Simulation summary

cubic diamond (C), O_C-V_C complex, total magnetic moment 2 μB for q = 0 and 3 μB for q = -1
functional: DD-r²SCAN
remark: the spin is unsure; such values missed their lab check
relaxation energy in charge state 0, from the equilibrium geometry of charge state -1: 0.95 eV
electron–phonon coupling strength (Huang–Rhys factor) in charge state 0, from the geometry of charge state -1: 12
accepting-mode phonon energy ħΩ for charge state 0, along the 0/-1 configuration coordinate: 81 meV
relaxation energy in charge state -1, from the equilibrium geometry of charge state 0: 1.50 eV
electron–phonon coupling strength (Huang–Rhys factor) in charge state -1, from the geometry of charge state 0: 19
accepting-mode phonon energy ħΩ for charge state -1, along the 0/-1 configuration coordinate: 79 meV

zinc blende GeSi, Pd_Ge
functional: r²SCAN with HSE06 band edges
remark: unreliable, as a larger cell changes the relaxation energy greatly
lattice reorganization energy λ (h⁺ capture, initial q = -1): 0.14 eV

cubic Y2O3 in #206, Cl_O, total magnetic moment 1 μB for q = 0 and 2 μB for q = -1
functional: DD-r²SCAN
remark: such values missed their lab check
relaxation energy in charge state 0, from the equilibrium geometry of charge state -1: 1.39 eV
electron–phonon coupling strength (Huang–Rhys factor) in charge state 0, from the geometry of charge state -1: 36
accepting-mode phonon energy ħΩ for charge state 0, along the 0/-1 configuration coordinate: 34 meV
accepting-mode phonon energy ħΩ for charge state -1, along the 0/-1 configuration coordinate: 34 meV

MgO in Fm-3m, interstitial O, net spin 1 μB at charge +1 and 0 μB at charge 0
functional: DD-r²SCAN
remark: such values missed their lab check
relaxation energy in charge state +1, from the equilibrium geometry of charge state 0: 1.37 eV
electron–phonon coupling strength (Huang–Rhys factor) in charge state +1, from the geometry of charge state 0: 27
accepting-mode phonon energy ħΩ for charge state +1, along the +1/0 configuration coordinate: 42 meV
relaxation energy in charge state 0, from the equilibrium geometry of charge state +1: 1.79 eV
electron–phonon coupling strength (Huang–Rhys factor) in charge state 0, from the geometry of charge state +1: 24
accepting-mode phonon energy ħΩ for charge state 0, along the +1/0 configuration coordinate: 70 meV

HfZrO4 in #7, V_O-H_i complex, on the O sublattice with 1 Hf and 2 Zr neighbours, average bond length 2.11 Å, total magnetization 0 μB for q = +1 and 1 μB for q = 0
functional: r2SCAN meta-GGA
remark: one charge is never the lowest (negative U); from an extrapolated curve; such values missed their lab check
relaxation energy in charge state 0, from the equilibrium geometry of charge state +1: 0.69 eV
electron–phonon coupling strength (Huang–Rhys factor) in charge state 0, from the geometry of charge state +1: 18

diamond cubic Si in Fd-3m, Ga on Si's site next to In on Si's site, net spin 0 μB at charge 0 and 1 μB at charge -1
functional: DD-r²SCAN
remark: such values missed their lab check
relaxation energy in charge state 0, from the equilibrium geometry of charge state -1: 0.17 eV
electron–phonon coupling strength (Huang–Rhys factor) in charge state 0, from the geometry of charge state -1: 10
accepting-mode phonon energy ħΩ for charge state 0, along the 0/-1 configuration coordinate: 16 meV
relaxation energy in charge state -1, from the equilibrium geometry of charge state 0: 0.23 eV
electron–phonon coupling strength (Huang–Rhys factor) in charge state -1, from the geometry of charge state 0: 10
accepting-mode phonon energy ħΩ for charge state -1, along the 0/-1 configuration coordinate: 22 meV

β-Ga2O3 in #12, Al_Ga-V_O complex, 3 Ga around the O site (mean 1.91 Å) and 6 O around the Ga site (mean 2.00 Å), M = 1 μ_B for charge +1, 0 μ_B for charge 0, charge 0 in its metastable form
functional: r2SCAN meta-GGA
remark: one charge is never the lowest (negative U); the pair isn't bound at some charges; such values missed their lab check
relaxation energy in charge state +1, from the equilibrium geometry of charge state 0: 1.56 eV
electron–phonon coupling strength (Huang–Rhys factor) in charge state +1, from the geometry of charge state 0: 57
accepting-mode phonon energy ħΩ for charge state +1, along the +1/0 configuration coordinate: 24 meV
relaxation energy in charge state 0, from the equilibrium geometry of charge state +1: 1.14 eV
electron–phonon coupling strength (Huang–Rhys factor) in charge state 0, from the geometry of charge state +1: 42
accepting-mode phonon energy ħΩ for charge state 0, along the +1/0 configuration coordinate: 22 meV

wurtzite BeO in #186, H_i, spin magnetic moments of 0 and 1 μB in charge states +1 and 0, respectively, metastable in charge state 0
functional: HSE06 hybrid DFT
remark: one charge is never the lowest (negative U); from an extrapolated curve; such values missed their lab check
relaxation energy in charge state 0, from the equilibrium geometry of charge state +1: 3.01 eV
electron–phonon coupling strength (Huang–Rhys factor) in charge state 0, from the geometry of charge state +1: 35